Calculated properties

Pd2Sr3As3(0 0 1) slab [Cmcm], 7.9 Å thick film
functional: MS1
remark: doubtful: it includes the strain energy of another functional's geometry
E_surf: 0.71 J/m²